First-principles data

Li2TaSbO6 in R3 | PET-OMat-S (machine-learned potential) (remark: without LO-TO splitting) | highest Γ-point phonon frequency 831 1/cm
α-caesium lead iodide in #221, at p = 1 GPa | PET-OMAD-S+D3(BJ) (machine-learned potential) (remark: without LO-TO splitting) | highest Γ-point phonon frequency 118 1/cm
ordered Ge₀.₈₇₅Si₀.₁₂₅ in #156 | r2SCAN (remark: without LO-TO splitting) | highest Γ-point phonon frequency 395 1/cm
CdCu3S2Se2 in P3m1 | PET-OMAD-S (machine-learned potential) (remark: without LO-TO splitting) | highest Γ-point phonon frequency 313 1/cm
cubic cesium lead trifluoride in #221 | WC (remark: without LO-TO splitting) | highest Γ-point phonon frequency 196 1/cm
NbAl5 in P6322 | PET-MAD-S 1.6 (machine-learned potential) (remark: without LO-TO splitting) | highest Γ-point phonon frequency 360 1/cm
rock-salt ScSb in Fm-3m, on the lattice of ScBi | PET-OMat-S (machine-learned potential) (remark: without LO-TO splitting) | highest Γ-point phonon frequency 167 1/cm
ordered CsI₀.₅Br₀.₅ in #225, (001) plane strained biaxially by +0.8% | PBE (remark: without LO-TO splitting) | highest Γ-point phonon frequency 60 1/cm
HfNb₃O₈ in #65 | MACE-MPA-0 (machine-learned potential) (remark: without LO-TO splitting) | highest Γ-point phonon frequency 573 1/cm
HfPtS₄ in #10, (100) plane strained biaxially by +0.75% | PBE+D3(BJ) (remark: without LO-TO splitting) | highest Γ-point phonon frequency 344 1/cm
KMgSb in #129 | PET-OMat-S (machine-learned potential) (remark: without LO-TO splitting) | highest Γ-point phonon frequency 257 1/cm
rocksalt titanium mononitride in #225, -3.6% [111] uniaxial strain, lateral dimensions fixed | SevenNet-0 (machine-learned potential) (remark: without LO-TO splitting) | highest Γ-point phonon frequency 549 1/cm